Calculated properties

Task: estimate the r2SCAN result for tetragonal Zr₃RuLiZn in I4/mmm, tetragonal.
Answer: formation energy -0.25 eV/atom

Q: What does r²SCAN+rVV10 give for the point defect Ag_Ni in tetragonal Ti₂Pt₂NiCuAl₂ in P4̄m2, tetragonal (substituted fraction x = 1/4)?
A: The substitution energy is 0.96 eV.

Task: estimate the r2SCAN result for the point defect Au_Ge in a sheet of GeGaSbSe (substituted fraction x = 1/9) (remark: doubtful).
Answer: net spin moment of the cell 0.500 μB and largest spin moment on one atom 0.057 μB

Task: estimate the PBEsol result for the (101̄0) surface of trigonal Fe₅Sn in P3̄m1, trigonal (7.1-Å-thick slab).
Answer: density of states within about 0.2 eV of the Fermi level 0.864 states/eV per atom, spin polarisation near the Fermi level -33.54 % and largest spin moment on one atom 2.480 μB